First-principles data

RhPdCuAl in F-43m, cubic by r2SCAN → Rh 4d contribution to N(EF) in states per eV per Rh atom 0.29, Pd 4d contribution to N(EF) in states per eV per Pd atom 0.081, Cu 3d contribution to N(EF) in states per eV per Cu atom 0.15, Al 3p contribution to N(EF) in states per eV per Al atom 0.15
Pb2MgIrO6 in P21/c, monoclinic by r2SCAN → Pb 6s contribution to N(EF) in states per eV per Pb atom 0.023, Pb 6p contribution to N(EF) in states per eV per Pb atom 0.015, Ir 5d contribution to N(EF) in states per eV per Ir atom 0.21, O 2p contribution to N(EF) in states per eV per O atom 0.050
La3TeO7 in Cmcm by r2SCAN → La 5d contribution to N(EF) in states per eV per La atom 0.029, La 4f contribution to N(EF) in states per eV per La atom 0.015, Te 5s contribution to N(EF) in states per eV per Te atom 0.32, Te 5p contribution to N(EF) in states per eV per Te atom 0.039, O 2p contribution to N(EF) in states per eV per O atom 0.088
Ta5Mo4Co in P4/mmm, tetragonal by r2SCAN → Ta 5d contribution to N(EF) in states per eV per Ta atom 0.50, Mo 4d contribution to N(EF) in states per eV per Mo atom 0.65, Co 3d contribution to N(EF) in states per eV per Co atom 0.43
TlPu3Br8 in R-3m, rhombohedral by r²SCAN+U → Tl 6s contribution to N(EF) in states per eV per Tl atom 0.00, Tl 6p contribution to N(EF) in states per eV per Tl atom 0.003, Pu 6d contribution to N(EF) in states per eV per Pu atom 0.082, Pu 5f contribution to N(EF) in states per eV per Pu atom 2.22, Br 4p contribution to N(EF) in states per eV per Br atom 0.023
BaSrAu4 in Immm, orthorhombic by r2SCAN → Ba 5d contribution to N(EF) in states per eV per Ba atom 0.37, Sr 4d contribution to N(EF) in states per eV per Sr atom 0.26, Au 5d contribution to N(EF) in states per eV per Au atom 0.040
Sc4IrZn2Al in R-3m, rhombohedral by r2SCAN → Sc 3d contribution to N(EF) in states per eV per Sc atom 0.74, Ir 5d contribution to N(EF) in states per eV per Ir atom 0.15, Zn 3d contribution to N(EF) in states per eV per Zn atom 0.018, Al 3p contribution to N(EF) in states per eV per Al atom 0.29
Sr2ScPt4Zn3 in P-4m2 by r2SCAN → Sr 4d contribution to N(EF) in states per eV per Sr atom 0.47, Sc 3d contribution to N(EF) in states per eV per Sc atom 1.13, Pt 5d contribution to N(EF) in states per eV per Pt atom 0.16, Zn 3d contribution to N(EF) in states per eV per Zn atom 0.010
Rb3PbPu3S8 in R-3m, rhombohedral by r²SCAN+rVV10 → Pb 6s contribution to N(EF) in states per eV per Pb atom 0.004, Pb 6p contribution to N(EF) in states per eV per Pb atom 0.015, Pu 6d contribution to N(EF) in states per eV per Pu atom 0.063, Pu 5f contribution to N(EF) in states per eV per Pu atom 2.64, S 3p contribution to N(EF) in states per eV per S atom 0.030
AgZn6Al3 in P-3m1 by r2SCAN → Ag 4d contribution to N(EF) in states per eV per Ag atom 0.026, Zn 3d contribution to N(EF) in states per eV per Zn atom 0.008, Al 3p contribution to N(EF) in states per eV per Al atom 0.22
FePd5Ag2 in I4/mmm by r2SCAN → Fe 3d contribution to N(EF) in states per eV per Fe atom 0.41, Pd 4d contribution to N(EF) in states per eV per Pd atom 0.62, Ag 4d contribution to N(EF) in states per eV per Ag atom 0.061
TlSn5Br12 in C2/m by r²SCAN+rVV10 → Tl 6s contribution to N(EF) in states per eV per Tl atom 0.012, Tl 6p contribution to N(EF) in states per eV per Tl atom 0.010, Sn 5s contribution to N(EF) in states per eV per Sn atom 0.34, Sn 5p contribution to N(EF) in states per eV per Sn atom 0.005, Br 4p contribution to N(EF) in states per eV per Br atom 0.30
Hf2Pt3Zn in P4mm by r2SCAN → Hf 5d contribution to N(EF) in states per eV per Hf atom 0.41, Pt 5d contribution to N(EF) in states per eV per Pt atom 0.12, Zn 3d contribution to N(EF) in states per eV per Zn atom 0.003
CaAu3InAl in C2/c by r2SCAN → Ca 3d contribution to N(EF) in states per eV per Ca atom 0.29, Au 5d contribution to N(EF) in states per eV per Au atom 0.057, In 5s contribution to N(EF) in states per eV per In atom 0.097, In 5p contribution to N(EF) in states per eV per In atom 0.55, Al 3p contribution to N(EF) in states per eV per Al atom 0.32
Ca3CoGa3 in C2/m, monoclinic by r2SCAN → Ca 3d contribution to N(EF) in states per eV per Ca atom 0.32, Co 3d contribution to N(EF) in states per eV per Co atom 0.71, Ga 4s contribution to N(EF) in states per eV per Ga atom 0.028, Ga 4p contribution to N(EF) in states per eV per Ga atom 0.50
HfV3B4 in Pmm2, orthorhombic by r2SCAN → Hf 5d contribution to N(EF) in states per eV per Hf atom 0.31, V 3d contribution to N(EF) in states per eV per V atom 0.60, B 2p contribution to N(EF) in states per eV per B atom 0.042